Benchmark for BaSm2Se4 (Pnma)

Density. Measurements give 6.02 g/cm³ (CaFe2O4 type, X-ray density) and 6 g/cm³ (CaFe2O4 type, pycnometry). Calculations give 6.01 g/cm³ with r2SCAN+rVV10.